Calculated properties

formula; case; method; remark; charge state with the lowest formation energy at every Fermi level in the GaAs gap [e]
an As dangling bond (backed by two Ga and one Al) with added Cl near the interface of Al2O3 on As-terminated GaAs(001); 1.0 Å into the GaAs from interface 2, the lower As-terminated (001) face of GaAs against Al2O3; hybrid DFT (HSE06); "one site in one model; shallow levels aren't counted; a lower structure may be missing; the passivant also bonds to other atoms"; 0.00